First-principles data

RPA+ on r2SCAN's orbitals run on monoclinic HfO2, diffusion of interstitial cobalt, 2+ charge state, unpaired electrons: 1 (remark: If the spin changes on the way, to 3 unpaired electrons, the barrier in r2SCAN could be as low as 3.10 eV; If the spin changes on the way, to 3 unpaired electrons, the barrier in HSE06 could be as low as 2.89 eV; this method missed its lab check) finished: ΔEm ([1 0 1] direction) = 3.60 eV